First-principles data

Mg1 O8 V4 (C2, No. 5), (001) facet, V2O2 termination above O, from the bulk band edges / r²SCAN+U / EA 4.0 eV
La2 O1 Se2 (Pnma, No. 62), (100) facet, Se termination above La, from the bulk band edges / r²SCAN+rVV10 / EA 2.6 eV
Cu1 La1 O2 (P63/mmc, No. 194), (10-12) facet, half a layer of O termination above half a layer of O and CuO, from the bulk band edges / DFT-HSE06 / EA 1.6 eV
marcasite-type RuTe2 (Pnnm), (110) surface, ending in Te over Te and 2 Ru, from the bulk band edges / DFT-r2SCAN / EA 4.4 eV
catamarcaite (Cu6GeWS8), (10-11) facet, 4 S termination above Cu2S2, from the bulk band edges / DFT-HSE06 / EA 4.0 eV
P7 Pb1 (P21/c, No. 14), (011) facet, P termination above Pb, from the bulk band edges / DFT-HSE06 / EA 3.4 eV
Ag1 Cu3 In4 Te8 (P1, No. 1), (102) facet, Te termination above Cu2In2Te2, from the bulk band edges / DFT-HSE06 / EA 4.2 eV
Ge1 N3 Sr3 (R-3, No. 148), (01-12) facet, Sr termination above N, from the bulk band edges / DFT-HSE06 / EA 2.4 eV